Simulation summary

post-perovskite GeMgO3 (#63); r2SCAN; formation energy: -2.21 eV per atom [expt.: GeMgO3 (phase not stated): formation enthalpy -1208.3 kJ/mol (298 K)]